Simulation summary

Li-Y-Rh compound LiY3Rh2 (space group P-3m1, trigonal) by r2SCAN meta-GGA → interband imaginary permittivity ε″ at 0.5 eV 47, interband imaginary permittivity ε″ at 0.75 eV 46, interband imaginary permittivity ε″ at 1 eV 33, interband imaginary permittivity ε″ at 1.25 eV 21, interband imaginary permittivity ε″ at 1.5 eV 17, interband imaginary permittivity ε″ at 2 eV 13
yttrium copper silicide Y3Cu2Si3 (space group Cmcm, orthorhombic) by r2SCAN meta-GGA → interband imaginary permittivity ε″ at 3 eV 9.1, interband imaginary permittivity ε″ at 5 eV 9.4
CaAgSn2 (space group I4/mmm) by r2SCAN meta-GGA → interband imaginary permittivity ε″ at 3 eV 7.7, interband imaginary permittivity ε″ at 5 eV 4.1
Ag-Au-In compound Ag3Au3In2 (space group Pmmm, orthorhombic) by r2SCAN meta-GGA → interband imaginary permittivity ε″ at 0.5 eV 68, interband imaginary permittivity ε″ at 0.75 eV 29, interband imaginary permittivity ε″ at 1 eV 19, interband imaginary permittivity ε″ at 1.25 eV 21, interband imaginary permittivity ε″ at 1.5 eV 16, interband imaginary permittivity ε″ at 2 eV 11
Ca-Ir-In compound Ca4IrIn (space group C2/c, monoclinic) by r2SCAN meta-GGA → interband imaginary permittivity ε″ at 3 eV 7.0, interband imaginary permittivity ε″ at 5 eV 4.6
Nb4B3C2 (space group Cmcm, orthorhombic) by r2SCAN meta-GGA → interband imaginary permittivity ε″ at 3 eV 15, interband imaginary permittivity ε″ at 5 eV 12
hR24-WB3 by r2SCAN meta-GGA → interband imaginary permittivity ε″ at 0.5 eV 27, interband imaginary permittivity ε″ at 0.75 eV 17, interband imaginary permittivity ε″ at 1 eV 13, interband imaginary permittivity ε″ at 1.25 eV 12, interband imaginary permittivity ε″ at 1.5 eV 12, interband imaginary permittivity ε″ at 2 eV 12
Sc-Mg-Cu compound ScMg2Cu (space group Cmcm, orthorhombic) by r2SCAN meta-GGA → interband imaginary permittivity ε″ at 3 eV 5.8, interband imaginary permittivity ε″ at 5 eV 5.7
calcium actinium silicide CaAc2Si2 (space group P4/mbm, tetragonal) by r2SCAN meta-GGA → interband imaginary permittivity ε″ at 0.5 eV 9.4, interband imaginary permittivity ε″ at 0.75 eV 9.3, interband imaginary permittivity ε″ at 1 eV 13, interband imaginary permittivity ε″ at 1.25 eV 18, interband imaginary permittivity ε″ at 1.5 eV 19, interband imaginary permittivity ε″ at 2 eV 23
Co3PdSe8 (space group C2/m) by r²SCAN+rVV10 → interband imaginary permittivity ε″ at 0.5 eV 35, interband imaginary permittivity ε″ at 0.75 eV 27, interband imaginary permittivity ε″ at 1 eV 30, interband imaginary permittivity ε″ at 1.25 eV 24, interband imaginary permittivity ε″ at 1.5 eV 20, interband imaginary permittivity ε″ at 2 eV 18
Zn2Ir2RhMgY3 (space group Amm2, orthorhombic) by r2SCAN meta-GGA → interband imaginary permittivity ε″ at 3 eV 14, interband imaginary permittivity ε″ at 5 eV 7.1
Pd-Ga-Al compound Pd3Ga2Al8 (space group Cmmm, orthorhombic) by r2SCAN meta-GGA → interband imaginary permittivity ε″ at 0.5 eV 68, interband imaginary permittivity ε″ at 0.75 eV 52, interband imaginary permittivity ε″ at 1 eV 41, interband imaginary permittivity ε″ at 1.25 eV 35, interband imaginary permittivity ε″ at 1.5 eV 28, interband imaginary permittivity ε″ at 2 eV 36